First-principles data

Calculations on the reaction O2* → 2 O* on Si-terminated MnP-type RhSi(011) (axes b < a < c) with rev-vdW-DF2 (remark: it probably has a faster way to split) yield a stretched O–O distance of the dissociating bond in the transition state of 1.63 Å, a modulus of the imaginary harmonic frequency of the transition structure on a rigid slab of 332 cm⁻¹, a net charge on the adsorbate at the saddle point (Bader partitioning) of -1.69 e and a ZPE correction to Ea,fwd of -0.02 eV.
With ωB97M-V//ωB97X-D3(BJ), we obtain for the gas-phase ion-pair formation e⁻ + W(tBu)Cl5 → W(tBu)Cl4⁺ + Cl⁻ + e⁻ (remark: not checked against measurements; a ground state's spin is unsure) a reaction threshold energy from thermochemistry at 0 K of 6.23 eV.
With PBEsol on r2SCAN geometries, we obtain for 1/2[1-10](110) slip in AuAl2 (Fm-3m) (slip between atomic layers separated by 2.13 Å) (remark: not checked against measurements) an unstable SFE with out-of-plane relaxation only of 1358 mJ/m².
With detailed balance with unit sticking on rev-vdW-DF2, we obtain for Co(CH2CHCH2)(CO)3 adsorbed on Co(0001) (remark: this method missed its lab check on binding energies) a log10 k_des (s⁻¹) at 200 °C of -8.2, a log10 k_des (s⁻¹) at 300 °C of -3.5 and a log10 k_des (s⁻¹) at 400 °C of -0.2.
Calculations on the reaction H* + H* → H2(g) (recombinative desorption) at the two atoms of one dimer (Ge-H and Ge-H) on otherwise clean pseudomorphic Si0.75Ge0.25(001)-2×1 on Si (−1.0% in-plane strain) (2.36 nm² simulation cell) with rev-vdW-DF2//r2SCAN+rVV10 (remark: r2SCAN+rVV10 missed its lab check on barriers; a higher saddle may lie on the way; one random arrangement of the alloy; other bonds change too; the surface rearranged as it relaxed) yield a forward reaction barrier, Ea,fwd of 1.76 eV and a reverse activation barrier measured from the adsorbed final state of 0.92 eV.
With harmonic transition-state theory on r2SCAN+rVV10//rev-vdW-DF2, we obtain for the surface reaction PF(ads) → F(ads) + P(ads) on Al/Ir-terminated IrAl(110) (remark: the same calculation in rev-vdW-DF2 missed its lab check on barriers; an adsorbate has partly split; the saddle has no imaginary mode on a rigid slab; the saddle is mainly another motion than the bond's breaking) a 200 °C forward rate constant, log10(k/s⁻¹) of 11.9, a 300 °C forward rate constant, log10(k/s⁻¹) of 12.1 and a 400 °C forward rate constant, log10(k/s⁻¹) of 12.2.
Calculations on interstitial H near the interface of amorphous HfO2 on amorphous InGaZn4O7 (1.1 Å into the amorphous InGaZn4O7 from interface 1, bonded to 1 O at charge +1, bonded to 1 Hf + 1 Zn at charge -1) with TASK (remark: one site in one model; one charge is only metastable; the glass itself may hold the carrier; the same calculation in HSE06 missed its lab check) yield a defect level (+1/-1) above EV of a-InGaZn4O7 of 2.50 eV.
Calculations on the reaction O-H* + HfCl4 → O-HfCl3* + HCl at a full inhibitor layer of acetic acid (bound by AcOH + OH* → C2H3O2* + H2O; 6.7 per nm²), less one molecule per cell, on OH-terminated amorphous HfO2 (6.7 OH nm⁻²) (1.19 nm² periodic slab model) with ωB97M-V//r2SCAN+rVV10 (remark: not checked against measurements; from a constrained structure, not a true saddle; one patch of a glass that a learned potential made) yield a saddle-point energy relative to the isolated reactants of -0.45 eV, an activation barrier from the adsorbed state of 1.36 eV and a change in transition-state energy due to the inhibitor (inhibited − uninhibited, most favorable site on each) of 1.15 eV.
With rev-vdW-DF2, we obtain for Rh(211) with adsorbed cyclo-CCH2CH2CHCHCHCH2CH a closest C(ads)–Rh(surf) contact of 2.03 Å and a longest C-C bond length in the adsorbate of 1.54 Å.
Calculations on the reaction Ir(hfac)(CO)2* + O* → Ir(CO)2* + CF3C(O)2CHC(CF3)O* on Ir(111) (hfac: hexafluoroacetylacetonate) with optB88-vdW//rev-vdW-DF2 (remark: this method puts whole depositions too far uphill) yield a reaction energy with each species adsorbed separately of 0.31 eV.
Calculations on Nb2SnC MAX phase with r2SCAN + Boltzmann transport with electron-phonon scattering (remark: this method missed its lab check on Hall coefficients for a constant mean free path) yield an ordinary low-field Hall coefficient RH for B ∥ a at 295 K (negative for electrons) of -3.13 ×10⁻¹⁰ m³/C, a RH (ordinary, B → 0, B ∥ c, T = 295 K, negative if electron-like) of 0.382 ×10⁻¹⁰ m³/C, a direction-averaged ordinary low-field Hall coefficient RH at 295 K (negative for electrons) of -1.96 ×10⁻¹⁰ m³/C and a phonon-limited Hall mobility at 295 K from direction-averaged transport coefficients of 11 cm²/(V s).
Calculations on the aqueous-phase deprotonation reaction [Ni(C2H7NO)(H2O)4]²⁺ → [Ni(C2H6NO)(H2O)4]⁺ + H⁺ (ligand, in any protonation state: ethanolamine) with ωB97M-V/C-PCM//B3LYP-D4 with no outer waters and a literature proton hydration energy (remark: the same calculation in ωB97M-V/SMD missed its lab check) yield a pKa (25 °C) of 8.8.